Calculated properties

1. bixbyite scandium oxide, substitutional Br on the O site (Br_O): r2SCAN with HSE06 band edges (remark: a further charge may be stable; the carriers may be the host's own; a charge may not be stable; this method missed its lab check) max. stable charge state q 5 e
2. stibnite Sb2S3 in Pnma, B on Sb's site, on the 4c site with 6 S neighbours at a mean 2.84 Å: HSE06 (remark: a further charge may be stable) max. stable charge state q 0.00 e
3. tetragonal barium titanate, K interstitial (K_i): HSE06 (remark: the perfect host is probably unstable at 0 K; a lower state may be missing; this method missed its lab check) max. stable charge state q 1 e, lowest charge state that is stable 0.00 e
4. luzonite Ga3AlAs4 in P-43m, interstitial Mo, an ordered alloy: HSE06 (remark: a lower state may be missing; this method missed its lab check) max. stable charge state q 2 e, lowest charge state that is stable 0.00 e
5. zinc-blende CdS in F-43m, Pt on Cd's site: HSE06 max. stable charge state q 1 e, lowest charge state that is stable -1 e
6. MgZn3Se4 in P-43m, Mo on Mg's site, an ordered alloy: r2SCAN with HSE06 band edges max. stable charge state q 2 e
7. zinc-blende cadmium telluride, substitutional Ni on the Cd site (Ni_Cd): r2SCAN+rVV10 with HSE06 band edges (remark: a further charge may be stable; this method missed its lab check) max. stable charge state q 0.00 e, lowest charge state that is stable -1 e
8. cubic ordered Ga0.75Al0.25P in P-43m, cubic, substitutional Ag on the Ga site (Ag_Ga), ordered alloy: r2SCAN with HSE06 band edges (remark: a charge may not be stable) max. stable charge state q 1 e
9. anosovite-type tantalum(V) nitride, substitutional Re on the Ta site (Re_Ta), 8f Wyckoff site, 6 N neighbours, mean distance 2.09 Å: HSE06 max. stable charge state q 2 e, lowest charge state that is stable -1 e
10. MgZn7Se8 in F-43m, B on Se's site, an ordered alloy, on the 16e site with 4 Zn neighbours at a mean 2.47 Å: HSE06 (remark: a further charge may be stable) max. stable charge state q 3 e, lowest charge state that is stable -2 e
11. paraguanajuatite (bismuth selenide), Au interstitial (Au_i): DD-RSH-CAM (remark: a lower state may be missing; a further charge may be stable; this method missed its lab check) max. stable charge state q 1 e, lowest charge state that is stable 0.00 e
12. zinc-blende ZnS in F-43m, interstitial Pt: DD-RSH-CAM (remark: a lower state may be missing; a further charge may be stable; this method missed its lab check) max. stable charge state q 2 e, lowest charge state that is stable 0.00 e
13. rhombohedral lanthanum aluminate, substitutional W on the Al site (W_Al): r2SCAN with HSE06 band edges max. stable charge state q 3 e
14. ordered Hf0.5Zr0.5O2 in Cmmm, orthorhombic, substitutional Rh on the Hf site (Rh_Hf): HSE06 (remark: a charge may not be stable; the carriers may be the host's own; a further charge may be stable) max. stable charge state q 3 e
15. cubic ordered ZnSe0.25S0.75 in P-43m, cubic, Ti interstitial (Ti_i), ordered alloy: r2SCAN with HSE06 band edges (remark: a lower state may be missing; a further charge may be stable) max. stable charge state q 4 e, lowest charge state that is stable 0.00 e
16. zinc-blende aluminum phosphide, substitutional Pb on the Al site (Pb_Al): DD-RSH-CAM (remark: a lower state may be missing; a further charge may be stable; this method missed its lab check) max. stable charge state q 1 e